Calculations on O replacing C in 3C-SiC (space group F4̄3m) (net charge +1, 1 unpaired e⁻, 1E20 defects/cc, free-carrier scattering omitted) with r2SCAN + T-matrix and Boltzmann transport (remark: this method missed its lab check on dopants that give free carriers; leaves out scattering by the defect's spin or reorientation) yield a lattice thermal conductivity κ_L at room temperature in the mass-only approximation for defect scattering of 499 W/m-K.